crystal; space group; theory; result
Rh7Ir; Fm-3m; GFN1-xTB (tight binding); lowest optical phonon frequency at Γ (imaginary shown as negative) 101.8 cm^-1
Ti4Zr4SiGe3; I4mm; PBEsol; mean atomic volume 18 Å³/atom